First-principles data

We ran PET-OMAD-S (machine-learned potential) on PtPdSi (I-4m2) (remark: doubtful; without LO-TO splitting) and found that its top zone-centre optical mode is 326 cm-1.